formula	symmetry	system	theory	remark	Fermi-contact hyperfine coupling a for silicon-29 [MHz]	anisotropic part b of the silicon-29 hyperfine interaction (where A∥ = a + 2b) [MHz]
diamond cubic Si	-	Be$_\text{i}$ center, charge +1, spin 1/2, about D3d symmetry, nucleus: Si with 4 Si at 2.35 to 2.36 Å, 3.56 Å from the atom with the most spin, mean of 6 alike	DD-PBE0 on HSE06 geometries	the isotropic part lacks core polarization	-26.6	-1.62
4H-CSi	-	(Al$_\text{Si}$–Al$_\text{Si}$) defect complex, 4H polytype, charge 0, spin 1, on the quasi-cubic site of Si and the quasi-cubic site of Si, about Cs symmetry, nucleus: Si with 4 C at 1.86 to 1.89 Å, 3.57 Å from the atom with the most spin, mean of 2 alike	PBEsol on HSE06 geometries	the ground state is unsure; probably depends on the cell's size; the isotropic part lacks core polarization	4.63	-0.27
alpha-quartz SiO2	P3221	C on Si's site next to interstitial K, charge 0, spin 1/2, about C1 symmetry, nucleus: Si with 4 O at 1.60 to 1.64 Å, 2.67 Å from the atom with the most spin	DD-PBE0 on HSE06 geometries	the isotropic part lacks core polarization	-12.6	-1.79
zinc-blende Si$_{0.5}$Ge$_{0.5}$	F$\bar{4}$3m	Ag$_\text{Si}$ center, an ordered alloy, charge 0, spin 1/2, about Cs symmetry, nucleus: Si with 4 Ge at 2.37 to 2.41 Å, 2.37 Å from the atom with the most spin, mean of 2 alike	r²SCAN on HSE06 geometries	not the lowest state that a search found; not HSE06's ground state; may be spin-contaminated; sensitive to the k-mesh; rough, as it's sensitive to the k-mesh; the isotropic part lacks core polarization	-10.9	-3.97
beta-N$_{4}$Si$_{3}$	-	(O$_\text{N}$–Hf$_\text{Si}$) defect complex, charge 0, spin 1/2, on the N site with 3 Si at a mean 1.73 Å, about Cs symmetry, nucleus: Si with 4 N at 1.66 to 1.76 Å, 3.05 Å from the atom with the most spin, mean of 2 alike	PBEsol on HSE06 geometries	this charge is never the stable one; the isotropic part lacks core polarization	-58.7	-2.80
O$_{4}$SiZr	I4$_{1}$/amd	(V$_\text{O}$–P$_\text{Si}$) defect complex, charge 0, spin 1/2, about Cs symmetry, nucleus: Si with 4 O at 1.62 to 1.63 Å, 7.3 Å from the atom with the most spin	DD-PBE0 on HSE06 geometries	the isotropic part lacks core polarization	-6.85	-0.44
sinoite (N$_{2}$OSi$_{2}$)	-	(O$_\text{N}$–N$_\text{O}$) defect complex, charge -1, spin 1/2, about C1 symmetry, nucleus: Si with 1 O at 1.61 Å and 2 N at 1.75 Å, with the most spin	r²SCAN on HSE06 geometries	this charge is never the stable one; the isotropic part lacks core polarization	-971	-59.0
HfSiO4	I41/amd	P on Si's site next to Ti on Hf's site, charge -1, spin 1, about Cs symmetry, nucleus: Si with 4 O at 1.60 to 1.63 Å, 3.51 Å from the atom with the most spin	DFT-HSE06	the isotropic part lacks core polarization	-4.42	-0.37